DFT results

Within LAK, Ce3HfO8 (P4/mmm) (at 4.5 GPa) (remark: doubtful) is found to have a conduction-band effective mass of 8.53 m₀.

An atomically thin sheet of Bi2InSbSe6 was studied in DFT-PBEsol, where its conduction-band effective mass equals 0.16 m₀.

Within DFT-r2SCAN, Ti3Pt3Ge2Si (C222, no. 21) is found to have a conduction-band effective mass of 0.59 m₀.

cubic ZrO2 (Fm-3m) (at 5 GPa) was studied in DFT-PBEsol, where its conduction-band effective mass equals 0.74 m₀.

YGa2N3 (Cmcm, no. 63) was studied in DFT-PBE, where its conduction-band effective mass equals 0.15 m₀.

AlPb2NbO6 (Pmm2, no. 25) was studied in DFT-PBE (remark: doubtful), where its conduction-band effective mass equals 1.26 m₀.

ordered Sn0.75Ge0.25O2 (P2, no. 3) was studied in DFT-PBEsol, where its conduction-band effective mass equals 0.18 m₀.

PbSi4C5 (I-4m2, no. 119) was studied in GFN1-xTB (tight binding) (remark: doubtful), where its conduction-band effective mass equals 0.48 m₀.

Within PBEsol+D3(BJ), In8Te2Se3S3 (Cm, no. 8) is found to have a conduction-band effective mass of 0.09 m₀.

CdZnMo2O8 (P2, no. 3) (+0.8% biaxial strain in the (100) plane) was studied in DFT-PBE, where its conduction-band effective mass equals 1.50 m₀.

LaLuTaNbO8 (P2, no. 3) (+2% biaxial strain in the (010) plane) was studied in AM05, where its conduction-band effective mass equals 2.51 m₀.

ordered Ga0.4Al0.6Sb (Imm2, no. 44) (-0.75% biaxial strain in the (100) plane) was studied in rSCAN, where its conduction-band effective mass equals 0.17 m₀.